DFT results

According to PET-OMat-S (machine-learned potential), Ba4SeS3I4 (#5) has a B0 of 20 GPa. According to GGA-PBEsol, Ga2Hf8SiGe (#89) has a B0 of 135 GPa. According to r²SCAN, MgYPd2 (Fm-3m) has a B0 of 96 GPa. At the GGA-PBEsol level, NaKTa2S4 (P-3m1) shows a B0 of 84 GPa.